Formula & Case & Functional & Remark & net GPC (Ir, 300 °C) [atoms/nm²] \\
\hline
thermal ALD of Ir on Ir(111) using IrCl(CO)3 and H2O2 & doses: 10 Pa for 2 s then 100 Pa for 10 s, with 5 s purges & a mean-field microkinetic model on r²SCAN+rVV10//rev-vdW-DF2 (worse than guessing on published processes) & this model missed its lab check; the model has no sink for the precursor's carbon, so any that stays limits growth; no growth of Ir, with solid IrO2 favoured; that may be false, as this functional puts deposition too far uphill; a gap in growth may be false, as a full layer can jam in the model & 0.00 \\